## PtPdSi (Amm2), +1.6% biaxial strain in the (001) plane
PET-MAD-S 1.6 (machine-learned potential) results
V/N: 15 Å³ per atom

## HfTi3O8 (C222)
GW (G0W0@PBEsol) results
calculated smallest direct gap: 3.879 eV

## ordered Ta$_{0.25}$Nb$_{0.75}$As$_{0.5}$P$_{0.5}$ (Pmm2)
DFT-PBEsol results
lowest zone-center optical phonon frequency (negative if imaginary): 77.10 cm^-1

## β-LiAl, ε$_{biax}$ = +1.5% in the (001) plane
DFT-PBEsol results
electronic density of states near the Fermi level (within about 0.2 eV): 0.178 states/eV per atom
Fermi velocity averaged over the Fermi surface: 5.654 10⁵ m/s
energy relative to the unstrained structure: 1.201 meV/atom
average in-plane stress (tensile positive): 0.961 GPa

## Y2Al3BN6 (P3m1)
DFT-PBE results
remark: doubtful
electron band mass: 0.35 mₑ

## TiO$_2$ (P4$_2$/nmc), in the unit cell of HfO$_2$
GW (G0W0@PBE) results
calculated VBM–CBM gap: 2.8 eV
experiment: unstrained TiO2 (anatase, I41/amd): band gap 3.2 eV

## ordered HfGe$_{0.5}$Si$_{0.5}$Se (P$\bar{4}$m2)
DFT-PBEsol results
ΔH$_f$: -1.0 eV/atom

## TiWO5 (Cc), +2.4% biaxial strain in the (100) plane
DFT-PBE results
V/N: 12 Å³ per atom